DFT results

tetragonal TiTaCrRh (P4mm)
functional: r2SCAN meta-GGA
Im ε_inter at ħω = 3 eV: 19
Im ε_inter at ħω = 5 eV: 15

rhombohedral Sc4Rh2PdIn (R-3m)
functional: r2SCAN meta-GGA
Im ε_inter at ħω = 3 eV: 10
Im ε_inter at ħω = 5 eV: 11

La4AuIn (P21/m)
functional: r2SCAN meta-GGA
Im ε_inter at ħω = 0.5 eV: 83
Im ε_inter at ħω = 0.75 eV: 52
Im ε_inter at ħω = 1 eV: 42
Im ε_inter at ħω = 1.25 eV: 37
Im ε_inter at ħω = 1.5 eV: 30
Im ε_inter at ħω = 2 eV: 21

orthorhombic La2AuGa (Amm2)
functional: r2SCAN meta-GGA
Im ε_inter at ħω = 3 eV: 5.7
Im ε_inter at ħω = 5 eV: 8.9